Simulation summary

| Crystal | Symmetry | System | Functional | Result |
|---|---|---|---|---|
| Ba3In2(PO4)4 | P21/c | (100) surface, ending in O (out of PO) over O, P (out of PO) and O | r²SCAN | outward relaxation of surface O atoms relative to the slab center -0.15 Å |
| NbPd2(110) slab | Immm | top layer NbPd2, then NbPd2 | r²SCAN | outward relaxation of surface Pd atoms relative to the slab center -0.02 Å; outward relaxation of surface Nb atoms relative to the slab center -0.12 Å |
| MgNa2Sn(10-10) slab | P6_3/mmc | top layer a half-occupied layer of Mg, then Na2Sn | r²SCAN | outward relaxation of surface Mg atoms relative to the slab center -0.34 Å |
| Y5Ru2O12 | C2/m | (100) surface, ending in Y over Y and 2 O | r²SCAN | outward relaxation of surface Y atoms relative to the slab center -0.31 Å |